Computed values

An N atom (bonded to H, C and Si, and to Mg of the surface; one of 2 alike) of intact adsorbed SiH2(NHtBu)2 on bare MgO (100) substrate (coverage 0.71 per nm²) was studied in r2SCAN+rVV10, where its nitrogen–hydrogen bond length equals 1.02 Å, its nitrogen–carbon bond length equals 1.49 Å, its nitrogen–silicon bond length equals 1.79 Å, its d(N–Mg_surf) equals 2.39 Å and its z coordinate relative to the highest non-hydrogen atom of the slab without adsorbate equals 2.4 Å.